DFT results

| formula | symmetry | system | theory | volume per atom [Å3/atom] |
|---|---|---|---|---|
| rhombohedral LaY2B6 | R-3m | (0001) in-plane biaxial strain of +1% | PET-OMat-S (machine-learned potential) | 12.9 |